Calculated properties

* potassium peroxide (K2O2) [Cmce], carriers: electrons, per-atom: 0.05: r2SCAN meta-GGA Tc at 0.05 e/atom electron doping (r2SCAN) 28.6 K, r2SCAN-based critical temperature for superconductivity in anisotropic theory under n-type doping of 0.05 electrons per atom 29.7 K, electron-phonon coupling strength calculated with r2SCAN for 0.05 added electrons per atom 1.5, logarithmic moment ω_log of the r2SCAN Eliashberg spectral function at a doping level of 0.05 e⁻/atom 19.2 meV